First-principles data

crystal & symmetry & method & result \\
\hline
Hg$_{5}$Sb$_{2}$Br$_{5}$ & P$\bar{1}$ & r²SCAN+rVV10 & electrons per atom (filled shells, Hg 5d) 10; band centre from the Fermi level (filled shells, Hg 5d) -6.74 eV; electrons per atom (filled shells, Sb 5s) 1.9; band centre from the Fermi level (filled shells, Sb 5s) -9.35 eV; electrons per atom (filled shells, Sb 5p) 3.1; band centre from the Fermi level (filled shells, Sb 5p) -3.65 eV \\
Li$_{2}$PuMo$_{2}$O$_{10}$ & P$\bar{1}$ & r²SCAN+U & electrons per atom (filled shells, O 2p) 4.6; band centre from the valence band top (filled shells, O 2p) -2.00 eV \\
Er2PbS4 & No. 62 & r2SCAN & electrons per atom (filled shells, Pb 6s) 2.0; band centre from the valence band top (filled shells, Pb 6s) -6.67 eV; electrons per atom (filled shells, Pb 6p) 1.4; electrons per atom (filled shells, Er 5d) 1.8; electrons per atom (filled shells, S 3p) 4.8; band centre from the valence band top (filled shells, S 3p) -1.77 eV \\
Sr$_{2}$ZnIn$_{4}$Ga$_{3}$ & P$\bar{4}$m2 & r2SCAN & electrons per atom (filled shells, Zn 3d) 10; band centre from the Fermi level (filled shells, Zn 3d) -7.56 eV; electrons per atom (filled shells, In 5s) 1.1; band centre from the Fermi level (filled shells, In 5s) -5.96 eV; electrons per atom (filled shells, In 5p) 2.4; band centre from the Fermi level (filled shells, In 5p) -3.14 eV \\
MoNi4Pt3 & Immm & r2SCAN & electrons per atom (filled shells, Mo 4d) 5.2; band centre from the Fermi level (filled shells, Mo 4d) -3.53 eV; electrons per atom (filled shells, Ni 3d) 8.8; band centre from the Fermi level (filled shells, Ni 3d) -2.00 eV; electrons per atom (filled shells, Pt 5d) 8.9; band centre from the Fermi level (filled shells, Pt 5d) -4.26 eV \\
MgGa$_{6}$Sn & Amm2 & r2SCAN & electrons per atom (filled shells, Ga 4s) 1.3; band centre from the Fermi level (filled shells, Ga 4s) -5.41 eV; electrons per atom (filled shells, Ga 4p) 1.9; band centre from the Fermi level (filled shells, Ga 4p) -4.03 eV; electrons per atom (filled shells, Sn 5s) 1.5; band centre from the Fermi level (filled shells, Sn 5s) -6.59 eV \\
ZrTi3Ge2 & I4mm & r2SCAN & electrons per atom (filled shells, Zr 4d) 3.2; band centre from the Fermi level (filled shells, Zr 4d) -1.89 eV; electrons per atom (filled shells, Ti 3d) 2.9; band centre from the Fermi level (filled shells, Ti 3d) -1.47 eV; electrons per atom (filled shells, Ge 4s) 1.4; band centre from the Fermi level (filled shells, Ge 4s) -8.99 eV \\
InUCl$_{6}$ & R$\bar{3}$ & r²SCAN+U & electrons per atom (filled shells, In 5s) 1.9; band centre from the valence band top (filled shells, In 5s) -1.63 eV; electrons per atom (filled shells, In 5p) 0.7; electrons per atom (filled shells, U 6d) 2.4; electrons per atom (filled shells, U 5f) 2.6; band centre from the valence band top (filled shells, U 5f) -1.58 eV \\